DFT results

According to Boltzmann equation in PET-MAD, on a structure that the potential relaxed and DFT didn't, rhombohedral As4Cd3Cu6S12 in R3 (temperature: 300) has a mean lattice thermal conductivity κ_L at 300 K (BTE, machine learning potential) of 1.79 W/m·K, a highest principal lattice thermal conductivity at 300 K from the Peierls–Boltzmann equation with a machine-learned force field of 1.99 W/m·K, a min. principal κ_L (300 K, BTE, MLIP) of 1.68 W/m·K, a κ_ph anisotropy ratio (max/min, 300 K, MLFF + BTE) of 1.19, a MLIP-BTE average κ_lat at 300 K with no isotope scattering of 1.79 W/m·K and a MLIP-BTE average phonon linewidth normalized by frequency at 300 K of 3.90 %. According to Boltzmann equation in PET-OMat, on a structure that the potential relaxed and DFT didn't, trigonal Mg4NiO6 in P3112 (temperature: 300) has a mean lattice thermal conductivity κ_L at 300 K (BTE, machine learning potential) of 5.03 W/m·K, a highest principal lattice thermal conductivity at 300 K from the Peierls–Boltzmann equation with a machine-learned force field of 5.37 W/m·K, a min. principal κ_L (300 K, BTE, MLIP) of 4.36 W/m·K, a κ_ph anisotropy ratio (max/min, 300 K, MLFF + BTE) of 1.23, a MLIP-BTE average κ_lat at 300 K with no isotope scattering of 5.10 W/m·K and a MLIP-BTE average phonon linewidth normalized by frequency at 300 K of 1.54 %. According to Boltzmann equation in PET-MAD, on a structure that the potential relaxed and DFT didn't, rhombohedral Cu4P10Sn in R3m (temperature: 300) has a mean lattice thermal conductivity κ_L at 300 K (BTE, machine learning potential) of 2.43 W/m·K, a highest principal lattice thermal conductivity at 300 K from the Peierls–Boltzmann equation with a machine-learned force field of 2.43 W/m·K, a min. principal κ_L (300 K, BTE, MLIP) of 2.43 W/m·K, a κ_ph anisotropy ratio (max/min, 300 K, MLFF + BTE) of 1.00, a MLIP-BTE average κ_lat at 300 K with no isotope scattering of 2.47 W/m·K and a MLIP-BTE average phonon linewidth normalized by frequency at 300 K of 3.20 %. Measurements on Al2O5Si (Pnnm) find a thermal conductivity of 7.57 W/(m K) (andalusite, polycrystal, 298 K). According to Boltzmann equation in PET-MAD, on a structure that the potential relaxed and DFT didn't, orthorhombic Al2O5Si in Pnnm (temperature: 300) has a mean lattice thermal conductivity κ_L at 300 K (BTE, machine learning potential) of 10.54 W/m·K, a highest principal lattice thermal conductivity at 300 K from the Peierls–Boltzmann equation with a machine-learned force field of 13.07 W/m·K, a min. principal κ_L (300 K, BTE, MLIP) of 7.42 W/m·K, a κ_ph anisotropy ratio (max/min, 300 K, MLFF + BTE) of 1.76, a MLIP-BTE average κ_lat at 300 K with no isotope scattering of 10.56 W/m·K and a MLIP-BTE average phonon linewidth normalized by frequency at 300 K of 1.78 %.